First-principles data

| crystal | space group | theory | result |
|---|---|---|---|
| perovskite bismuth indate | Pna2_1, No. 33 | r2SCAN+rVV10 | crystallographic density D_x 8.87 g cm⁻³; ΔE vs. competing phases 20 meV atom⁻¹; E_coh 4.36 eV/atom |
| monoclinic aluminum orthoniobate | - | r2SCAN, at 300 K with vibrations | phonon-corrected volume V at room temperature from the r2SCAN meta-GGA 11.85 Å³/atom |
| IrY3Ge3 | C2/m, No. 12 | the RPA on a reaction (on r2SCAN's orbitals) | RPA reaction energy for release of solid Y 1.62 eV per Y atom |
| Ni6SiB | P4/mmm, No. 123 | r2SCAN+DMFT at 600 K with a fixed double counting | magnetic-ion PDOS normalized to the total DOS at the poorer DMFT gap edge (0 when the gap is absent or determined by a wide band) 0.00 % |